Relaxed structures from a DFT study of V on Si's site at the perfect screw dislocation in Si (Fd-3m)

They can include metastable forms and reference structures, such as a clean host or a free molecule. Learned potentials proposed many of the starting structures, and made any amorphous part.

The defect in the dipole's cell (Si575V, charge -1, net moment 2 μB), relaxed in r2SCAN:
576
Lattice="20.3435 -18.8596 1.9249 19.8426 18.8596 -1.9245 0 0 15.3992" pbc="T T T"
Si 28.891 9.812 -0.958
Si 13.278 8.978 -0.71
Si 26.659 9.06 -0.741
Si 13.278 6.619 -0.635
Si 15.5 9.778 -0.56
Si 24.408 13.012 -0.577
Si 17.766 5.876 -0.461
Si 24.447 5.915 -0.53
Si 19.972 9.04 -0.494
Si 22.194 9.844 -0.535
Si 15.492 12.137 -0.535
Si 22.184 12.204 -0.485
Si 17.713 12.937 -0.452
Si 19.985 6.683 -0.448
Si 17.798 3.521 -0.317
Si 17.689 15.293 -0.325
Si 19.902 16.105 -0.296
Si 19.829 18.457 -0.054
Si 15.744 0.362 -0.026
Si 39.029 0.383 -0.004
Si 13.577 -0.454 0.05
Si 26.679 -0.372 0.064
Si 5.588 0.439 0.08
Si 24.657 -3.51 0.403
Si 13.508 -2.812 0.36
Si 5.482 2.784 0.357
Si 34.52 3.477 0.392
Si 26.877 -2.7 0.538
Si 28.771 0.543 0.458
Si 32.305 2.663 0.526
Si 11.322 -3.702 0.644
Si 7.716 3.505 0.607
Si 11.307 -6.021 0.718
Si 7.71 5.88 0.702
Si 29.152 -6.673 0.837
Si 30.011 6.674 0.848
Si 30.02 9.031 0.922
Si 9.055 -6.688 1.042
Si 9.926 6.648 1.047
Si 9.927 9.011 0.965
Si 31.368 -5.899 1.164
Si 31.365 -3.529 1.227
Si 27.746 3.694 1.249
Si 27.758 6.012 1.175
Si 12.163 9.757 1.181
Si 25.546 9.85 1.23
Si 14.412 5.845 1.338
Si 25.543 12.215 1.295
Si 6.76 -2.664 1.378
Si 12.21 2.676 1.35
Si 16.634 6.646 1.439
Si 23.329 6.703 1.405
Si 16.623 9.004 1.384
Si 23.319 9.062 1.372
Si 18.845 9.807 1.43
Si 14.379 12.911 1.386
Si 4.539 -3.485 1.499
Si 33.588 -2.794 1.521
Si 25.569 2.791 1.547
Si 14.431 3.486 1.491
Si 21.108 5.902 1.484
Si 18.831 12.164 1.47
Si 21.05 12.968 1.463
Si 10.291 -0.549 1.607
Si 18.922 2.735 1.643
Si 21.134 3.546 1.62
Si 21.019 15.323 1.603
Si 33.512 -0.446 1.838
Si 23.339 -0.382 1.946
Si 2.181 0.414 1.902
Si 12.414 0.353 1.887
Si 18.996 0.385 1.914
Si 25.501 0.432 1.886
Si 35.721 0.36 1.92
Si 16.79 -0.431 1.96
Si 6.669 -0.341 2.028
Si 19.146 -16.125 2.175
Si 21.358 -15.31 2.199
Si 21.286 -3.541 2.214
Si 16.838 -2.785 2.189
Si 21.342 -12.954 2.331
Si 19.091 -6.701 2.339
Si 14.625 -3.589 2.291
Si 23.497 -2.726 2.262
Si 35.657 2.706 2.263
Si 4.355 3.571 2.283
Si 16.879 -12.218 2.373
Si 23.562 -12.152 2.407
Si 16.875 -9.861 2.423
Si 23.565 -9.793 2.44
Si 19.097 -9.057 2.381
Si 14.633 -5.944 2.42
Si 21.309 -5.896 2.35
Si 14.658 -13.022 2.465
Si 25.793 -6.631 2.514
Si 10.157 -2.773 2.513
Si 12.413 -9.09 2.622
Si 25.785 -8.986 2.577
Si 12.418 -6.742 2.63
Si 28.044 -3.492 2.575
Si 31.154 3.498 2.563
Si 28.03 -5.862 2.697
Si 8.812 2.863 2.655
Si 31.15 5.859 2.7
Si 8.707 0.558 2.931
Si 28.765 0.6 2.908
Si 28.892 9.836 2.9
Si 7.934 -5.866 3.034
Si 11.06 5.843 3.04
Si 32.51 -6.754 3.088
Si 28.902 2.908 3.103
Si 26.653 6.741 3.15
Si 26.657 9.091 3.141
Si 7.946 -3.497 3.153
Si 30.262 -2.767 3.165
Si 11.062 3.478 3.182
Si 13.287 6.625 3.224
Si 13.281 8.984 3.152
Si 24.439 5.934 3.334
Si 15.503 9.78 3.295
Si 22.193 9.836 3.313
Si 15.492 12.137 3.326
Si 24.406 12.999 3.261
Si 34.711 -3.592 3.436
Si 17.761 5.869 3.389
Si 19.982 6.675 3.401
Si 19.97 9.033 3.354
Si 22.183 12.194 3.361
Si 17.711 12.94 3.406
Si 36.922 -2.786 3.547
Si 3.386 -2.718 3.482
Si 15.573 2.7 3.478
Si 17.791 3.511 3.533
Si 24.455 3.578 3.465
Si 17.684 15.297 3.54
Si 22.247 2.768 3.572
Si 19.895 16.106 3.565
Si 3.224 -0.379 3.822
Si 36.883 -0.433 3.792
Si 26.752 -0.331 3.778
Si 15.625 0.358 3.841
Si 39.083 0.382 3.84
Si 19.812 18.455 3.844
Si 13.396 -0.458 3.937
Si 20.106 -0.402 3.873
Si 5.395 0.433 3.9
Si 22.291 0.419 3.854
Si 32.516 0.366 3.86
Si 22.486 -16.096 4.098
Si 18.029 -15.345 4.138
Si 17.958 -3.569 4.13
Si 20.169 -2.754 4.11
Si 30.402 -0.554 4.098
Si 24.642 -3.49 4.246
Si 13.498 -2.802 4.212
Si 5.466 2.791 4.21
Si 34.524 3.491 4.25
Si 18.006 -12.988 4.276
Si 24.684 -12.935 4.334
Si 20.225 -12.181 4.267
Si 20.221 -9.824 4.308
Si 22.443 -9.02 4.35
Si 15.758 -6.725 4.333
Si 22.44 -6.661 4.3
Si 17.976 -5.924 4.258
Si 13.539 -12.237 4.435
Si 15.758 -9.081 4.365
Si 24.662 -5.853 4.394
Si 26.861 -2.669 4.36
Si 32.304 2.69 4.388
Si 26.908 -12.155 4.505
Si 13.54 -9.885 4.502
Si 26.91 -9.801 4.517
Si 11.264 -3.523 4.46
Si 7.653 3.679 4.494
Si 11.269 -5.897 4.555
Si 7.667 5.997 4.567
Si 29.147 -6.691 4.683
Si 30.02 6.668 4.689
Si 29.14 -9.049 4.759
Si 9.928 9.014 4.814
Si 30.021 9.028 4.766
Si 9.052 -6.662 4.902
Si 9.921 6.658 4.89
Si 31.399 -6.024 4.992
Si 31.411 -3.703 5.035
Si 27.791 5.934 5.029
Si 12.16 9.76 5.049
Si 27.794 3.577 5.108
Si 25.529 9.882 5.089
Si 6.769 -2.696 5.198
Si 12.218 2.647 5.229
Si 14.411 5.833 5.194
Si 16.625 9 5.236
Si 23.313 9.067 5.228
Si 25.528 12.233 5.154
Si 14.372 12.916 5.246
Si 4.546 -3.503 5.336
Si 14.439 3.47 5.35
Si 21.103 5.905 5.339
Si 16.634 6.64 5.291
Si 23.32 6.709 5.266
Si 18.848 9.805 5.28
Si 18.838 12.163 5.32
Si 21.059 12.97 5.312
Si 33.593 -2.813 5.364
Si 25.584 2.793 5.391
Si 8.688 0.529 5.454
Si 18.921 2.736 5.496
Si 21.133 3.55 5.479
Si 21.033 15.328 5.45
Si 33.658 -0.455 5.702
Si 6.566 -0.373 5.733
Si 25.67 0.445 5.707
Si 16.805 -0.43 5.775
Si 23.459 -0.369 5.788
Si 2.18 0.41 5.813
Si 19.003 0.386 5.761
Si 35.822 0.356 5.772
Si 12.308 0.323 5.88
Si 19.161 -16.127 6.025
Si 21.372 -15.317 6.048
Si 16.839 -2.782 6.034
Si 14.626 -3.59 6.139
Si 21.295 -3.53 6.068
Si 23.509 -2.717 6.118
Si 35.672 2.699 6.107
Si 4.349 3.567 6.141
Si 21.35 -12.961 6.18
Si 16.883 -12.211 6.225
Si 19.1 -9.05 6.234
Si 19.096 -6.694 6.193
Si 21.315 -5.887 6.202
Si 14.663 -13.011 6.323
Si 23.569 -12.16 6.257
Si 16.879 -9.853 6.276
Si 23.563 -9.803 6.289
Si 14.638 -5.944 6.263
Si 12.411 -9.082 6.445
Si 25.79 -9.023 6.419
Si 12.413 -6.726 6.433
Si 25.785 -6.661 6.355
Si 28.005 -3.514 6.389
Si 8.821 2.752 6.362
Si 31.14 3.498 6.425
Si 28.009 -5.88 6.537
Si 10.166 -2.881 6.506
Si 30.39 -0.597 6.568
Si 31.143 5.864 6.551
Si 28.892 9.824 6.746
Si 10.27 -0.576 6.782
Si 7.917 -5.858 6.894
Si 30.254 -2.901 6.87
Si 11.042 5.844 6.884
Si 32.503 -6.752 6.972
Si 7.916 -3.494 7.033
Si 28.916 2.819 7.01
Si 11.031 3.476 7.005
Si 26.653 6.747 6.965
Si 13.278 8.973 7.006
Si 26.655 9.091 6.97
Si 13.278 6.615 7.073
Si 15.501 9.775 7.144
Si 24.409 13.011 7.128
Si 17.767 5.876 7.243
Si 24.447 5.927 7.181
Si 19.973 9.04 7.209
Si 22.195 9.845 7.168
Si 15.494 12.133 7.174
Si 22.186 12.204 7.217
Si 34.691 -3.587 7.301
Si 3.409 -2.722 7.325
Si 15.588 2.706 7.338
Si 24.475 3.569 7.322
Si 19.985 6.683 7.256
Si 17.714 12.935 7.252
Si 36.901 -2.784 7.409
Si 22.263 2.766 7.422
Si 17.8 3.522 7.388
Si 17.688 15.291 7.383
Si 19.901 16.104 7.407
Si 32.382 0.298 7.576
Si 3.362 -0.378 7.683
Si 20.137 -0.396 7.724
Si 26.695 -0.372 7.727
Si 36.817 -0.438 7.712
Si 15.745 0.365 7.681
Si 22.361 0.417 7.702
Si 39.02 0.376 7.724
Si 19.83 18.455 7.661
Si 13.578 -0.451 7.753
Si 5.589 0.439 7.782
Si 28.812 0.582 7.78
Si 22.478 -16.097 7.965
Si 18.036 -15.342 7.985
Si 17.961 -3.559 7.981
Si 20.178 -2.749 7.965
Si 18.01 -12.988 8.124
Si 20.228 -12.183 8.113
Si 22.439 -6.666 8.149
Si 17.975 -5.916 8.11
Si 24.65 -3.507 8.094
Si 13.51 -2.81 8.062
Si 5.482 2.783 8.059
Si 34.518 3.464 8.087
Si 24.683 -12.938 8.195
Si 20.222 -9.826 8.156
Si 15.757 -9.077 8.216
Si 22.442 -9.024 8.198
Si 15.755 -6.72 8.186
Si 24.66 -5.869 8.239
Si 26.87 -2.711 8.227
Si 32.302 2.638 8.204
Si 13.531 -12.222 8.286
Si 13.529 -9.858 8.349
Si 11.323 -3.698 8.345
Si 7.715 3.506 8.308
Si 26.899 -12.14 8.403
Si 26.902 -9.791 8.394
Si 11.31 -6.016 8.419
Si 7.709 5.881 8.403
Si 29.135 -6.694 8.526
Si 30.025 6.68 8.544
Si 29.139 -9.052 8.608
Si 30.026 9.037 8.62
Si 9.056 -6.679 8.744
Si 9.924 6.651 8.747
Si 9.923 9.015 8.665
Si 31.358 -5.943 8.84
Si 31.349 -3.591 8.883
Si 27.782 3.699 8.925
Si 27.776 6.015 8.864
Si 12.153 9.775 8.888
Si 25.547 9.854 8.946
Si 14.41 5.846 9.044
Si 25.544 12.217 9.004
Si 6.761 -2.664 9.079
Si 12.207 2.678 9.051
Si 16.633 6.647 9.14
Si 23.329 6.708 9.113
Si 16.623 9.004 9.087
Si 23.32 9.065 9.077
Si 18.845 9.807 9.131
Si 14.369 12.922 9.084
Si 4.541 -3.486 9.201
Si 33.547 -2.794 9.219
Si 14.429 3.488 9.194
Si 21.11 5.903 9.188
Si 18.832 12.163 9.172
Si 21.051 12.968 9.164
Si 10.289 -0.548 9.305
Si 18.928 2.736 9.347
Si 25.616 2.795 9.25
Si 21.141 3.546 9.328
Si 21.021 15.323 9.303
Si 33.32 -0.464 9.611
Si 35.591 0.332 9.641
Si 2.181 0.413 9.609
Si 12.409 0.354 9.586
Si 19.007 0.386 9.621
Si 16.797 -0.43 9.663
Si 23.488 -0.361 9.688
Si 6.673 -0.34 9.729
Si 25.709 0.446 9.658
Si 19.138 -16.131 9.887
Si 21.352 -15.316 9.905
Si 21.313 -3.528 9.921
Si 16.842 -2.783 9.891
Si 21.336 -12.962 10.034
Si 19.1 -6.696 10.041
Si 14.628 -3.587 9.992
Si 23.536 -2.715 9.976
Si 35.618 2.681 9.975
Si 4.355 3.572 9.985
Si 16.879 -12.222 10.073
Si 23.554 -12.162 10.108
Si 16.878 -9.862 10.124
Si 23.554 -9.807 10.14
Si 19.1 -9.055 10.082
Si 14.637 -5.941 10.121
Si 21.322 -5.887 10.053
Si 14.656 -13.029 10.162
Si 25.77 -6.66 10.209
Si 28.024 -3.563 10.241
Si 10.156 -2.772 10.213
Si 29.176 0.56 10.172
Si 12.418 -9.085 10.323
Si 25.77 -9.007 10.275
Si 12.421 -6.738 10.331
Si 31.18 3.491 10.254
Si 27.996 -5.909 10.386
Si 8.813 2.866 10.355
Si 31.16 5.852 10.391
Si 8.709 0.56 10.632
Si 28.895 9.828 10.602
Si 7.935 -5.864 10.737
Si 30.195 -2.711 10.678
Si 28.946 2.826 10.728
Si 11.059 5.849 10.741
Si 32.492 -6.728 10.797
Si 26.667 9.067 10.846
Si 7.946 -3.496 10.855
Si 11.062 3.482 10.882
Si 13.283 6.638 10.927
Si 26.674 6.705 10.858
Si 13.274 9.001 10.856
Si 24.449 5.926 11.033
Si 15.5 9.786 10.994
Si 22.192 9.838 11.015
Si 15.487 12.144 11.021
Si 24.405 13.001 10.966
Si 34.689 -3.581 11.133
Si 17.76 5.87 11.089
Si 19.98 6.677 11.1
Si 19.97 9.034 11.055
Si 22.184 12.196 11.063
Si 17.708 12.943 11.102
Si 36.904 -2.783 11.245
Si 3.388 -2.718 11.182
Si 15.571 2.698 11.177
Si 17.788 3.513 11.23
Si 24.478 3.57 11.165
Si 17.68 15.3 11.231
Si 22.265 2.764 11.273
Si 19.893 16.108 11.26
Si 3.233 -0.378 11.521
Si 36.829 -0.429 11.487
Si 15.616 0.356 11.535
Si 39.046 0.38 11.536
Si 19.814 18.458 11.525
Si 13.389 -0.459 11.634
Si 20.136 -0.402 11.567
Si 27.062 -0.333 11.581
Si 32.051 0.254 11.621
Si 5.401 0.435 11.599
Si 22.336 0.413 11.553
Si 22.486 -16.097 11.802
Si 17.999 -15.361 11.843
Si 17.965 -3.568 11.829
Si 20.179 -2.754 11.811
Si 13.495 -2.803 11.91
Si 5.47 2.793 11.909
Si 17.992 -13.001 11.979
Si 24.685 -12.934 12.035
Si 20.215 -12.188 11.968
Si 20.218 -9.828 12.01
Si 15.761 -6.726 12.033
Si 22.448 -6.658 12.003
Si 17.98 -5.923 11.959
Si 24.68 -3.483 11.961
Si 34.459 3.448 11.955
Si 13.542 -12.239 12.133
Si 15.76 -9.082 12.065
Si 22.442 -9.02 12.051
Si 24.675 -5.851 12.099
Si 26.929 -2.693 12.072
V 29.718 -0.737 12.054
Si 32.232 2.61 12.112
Si 26.909 -12.151 12.206
Si 13.542 -9.887 12.201
Si 26.911 -9.795 12.217
Si 11.262 -3.525 12.16
Si 7.656 3.684 12.194
Si 11.268 -5.9 12.256
Si 7.67 6.003 12.268
Si 29.141 -6.678 12.378
Si 30.022 6.639 12.388
Si 29.142 -9.037 12.46
Si 9.929 9.029 12.514
Si 30.019 9.005 12.464
Si 9.052 -6.668 12.603
Si 9.923 6.669 12.592
Si 31.37 -5.924 12.676
Si 31.361 -3.569 12.677
Si 27.816 5.835 12.721
Si 12.151 9.804 12.743
Si 27.843 3.441 12.815
Si 25.533 9.871 12.786
Si 6.77 -2.695 12.899
Si 12.217 2.648 12.927
Si 14.41 5.833 12.889
Si 16.623 9.002 12.932
Si 23.315 9.064 12.925
Si 25.53 12.226 12.853
Si 14.368 12.93 12.936
Si 4.547 -3.502 13.038
Si 14.437 3.47 13.046
Si 21.103 5.905 13.034
Si 16.632 6.642 12.989
Si 23.322 6.706 12.96
Si 18.846 9.807 12.978
Si 18.836 12.165 13.016
Si 21.058 12.972 13.01
Si 33.567 -2.777 13.051
Si 25.6 2.755 13.085
Si 21.031 15.33 13.146
Si 8.69 0.53 13.154
Si 18.918 2.736 13.189
Si 21.131 3.549 13.169
Si 6.569 -0.372 13.433
Si 33.523 -0.415 13.351
Si 18.99 0.383 13.436
Si 25.731 0.408 13.397
Si 35.73 0.356 13.447
Si 16.795 -0.435 13.461
Si 23.492 -0.38 13.488
Si 2.181 0.413 13.503
Si 12.306 0.323 13.578
Si 19.149 -16.129 13.725
Si 21.364 -15.319 13.747
Si 16.834 -2.786 13.728
Si 14.621 -3.595 13.836
Si 21.302 -3.535 13.768
Si 23.521 -2.724 13.822
Si 35.651 2.697 13.802
Si 4.352 3.571 13.839
Si 21.348 -12.962 13.88
Si 16.861 -12.23 13.927
Si 19.093 -9.059 13.934
Si 19.094 -6.701 13.893
Si 21.315 -5.892 13.903
Si 14.637 -13.045 14.025
Si 23.568 -12.157 13.957
Si 16.87 -9.868 13.976
Si 23.567 -9.8 13.989
Si 14.634 -5.95 13.961
Si 12.406 -9.093 14.144
Si 25.795 -9.015 14.121
Si 12.409 -6.735 14.132
Si 25.798 -6.651 14.062
Si 28.049 -3.5 14.116
Si 8.823 2.753 14.061
Si 31.103 3.467 14.145
Si 28.027 -5.868 14.247
Si 10.165 -2.882 14.206
Si 31.126 5.837 14.263
Si 10.271 -0.577 14.483
Si 30.349 -0.453 14.535
Si 7.917 -5.861 14.594
Si 30.279 -2.791 14.602
Si 11.043 5.845 14.581
Si 26.663 6.706 14.645
Si 32.483 -6.691 14.657
Si 7.915 -3.496 14.733
Si 11.032 3.477 14.704
Si 28.907 2.724 14.809
Si 34.686 -3.574 14.975
Si 3.407 -2.719 15.023
Si 15.587 2.704 15.033
Si 24.467 3.557 15.001
Si 36.901 -2.779 15.098
Si 22.251 2.761 15.11
Si 32.407 0.336 15.338
Si 3.361 -0.376 15.377
Si 20.095 -0.404 15.396
Si 36.829 -0.428 15.353
Si 22.303 0.409 15.354
Si 22.481 -16.093 15.659
Si 18.021 -15.346 15.681
Si 17.951 -3.566 15.675
Si 20.164 -2.756 15.654
Si 18.004 -12.991 15.822
Si 20.223 -12.184 15.811
Si 17.967 -5.923 15.807
Si 24.687 -12.933 15.893
Si 20.221 -9.828 15.856
Si 15.748 -9.086 15.915
Si 22.442 -9.024 15.898
Si 15.747 -6.728 15.884
Si 22.44 -6.667 15.85
Si 24.663 -5.867 15.943
Si 13.514 -12.239 15.989
Si 13.52 -9.873 16.049
Si 26.903 -12.132 16.103
Si 26.91 -9.781 16.095
Si 29.147 -9.036 16.315
